Calculated properties

DFT (PBEsol) run on HgCd4S2Te2Se (space group Cm, monoclinic) (remark: doubtful: the gap is so narrow that the bands may be inverted) finished: m_h* (harmonic average over directions) = 0.090 m_e
r2SCAN meta-GGA run on MgBaO2 (space group P4/nmm, tetragonal) (remark: doubtful) finished: m_h* (harmonic average over directions) = 1.546 m_e
SOGGA11 run on SnAl2I4Br2 (space group P1, triclinic) finished: m_h* (harmonic average over directions) = 1.345 m_e
r2SCAN meta-GGA run on CoMg3Ca4S8 (space group Fmm2, orthorhombic) finished: m_h* (harmonic average over directions) = 1.237 m_e, largest atomic spin magnetic moment = 2.406 μ_B
HSE06 hybrid DFT run on GaSiO3 (space group P-31m) (remark: doubtful) finished: m_h* (harmonic average over directions) = 1.052 m_e
r²SCAN+rVV10 run on Ga3In3SSe5 (space group Cm, monoclinic) finished: m_h* (harmonic average over directions) = 0.304 m_e
rev-vdW-DF2 run on BiSb3S8 (space group Cm, monoclinic) (remark: doubtful) finished: m_h* (harmonic average over directions) = 0.360 m_e
r2SCAN meta-GGA run on CdRb2K2P2 (space group R3m, rhombohedral) finished: m_h* (harmonic average over directions) = 2.613 m_e, polycrystalline shear modulus in the Voigt-Reuss-Hill approximation = 7.52 GPa, Hill-averaged Young's modulus = 19.60 GPa, E_mix (ref. Rb4CdP2 and K4CdP2, both R-3m) = 6.848 meV atom⁻¹, polycrystalline Poisson's ratio ν (Hill average) = 0.304, longitudinal wave velocity of the polycrystalline aggregate = 3.194 km s⁻¹
mTASK run on Hg2SeS (space group P21/m, monoclinic) finished: m_h* (harmonic average over directions) = 0.794 m_e
SOGGA11 run on ScAsO3 (space group R3m) finished: m_h* (harmonic average over directions) = 4.804 m_e, polycrystalline shear modulus in the Voigt-Reuss-Hill approximation = 17.99 GPa, Hill-averaged Young's modulus = 49.40 GPa, C11 = 143.6 GPa, C12 = 72.69 GPa, C13 = 34.10 GPa
DFT (PBEsol) run on K2SBr3Cl3 (space group Fmm2) (remark: doubtful) finished: m_h* (harmonic average over directions) = 0.967 m_e
rVV10 run on BiScTe3 (space group R3m, rhombohedral) finished: m_h* (harmonic average over directions) = 0.395 m_e, polycrystalline shear modulus in the Voigt-Reuss-Hill approximation = 19.53 GPa, Hill-averaged Young's modulus = 49.17 GPa, C11 = 66.80 GPa, C12 = 20.43 GPa
DFT (PBEsol) run on Rb2AsOF5 (space group I4mm, tetragonal) (remark: doubtful) finished: m_h* (harmonic average over directions) = 4.065 m_e
r2SCAN meta-GGA run on Cu3Na3P2Se2S6 (space group P1, triclinic) (remark: doubtful) finished: m_h* (harmonic average over directions) = 1.121 m_e
r²SCAN+D3(BJ) run on Sb6S4Se2Te3 (space group Cm, monoclinic) (remark: doubtful) finished: m_h* (harmonic average over directions) = 0.332 m_e
r²SCAN+D3(BJ) run on Ga3AlMg4S10 (space group Cm, monoclinic) finished: m_h* (harmonic average over directions) = 0.851 m_e, E_mix (ref. Mg2Ga2S5 and Mg2Al2S5, both P-3m1) = 0.179 meV atom⁻¹